Computed values

polar orthorhombic (Pca21) HfO2 with Ce on 12.5% of the cation sites, clamped to the polar phase's (001) plane at -2% biaxial strain, in its own lowest orientation, one quasi-random Hf28Ce4O64 cell by r2SCAN+rVV10 => Q_Bader(Ce), mean 2.41 e, Q_Bader(Hf), mean 2.73 e, Q_Bader(O), mean -1.34 e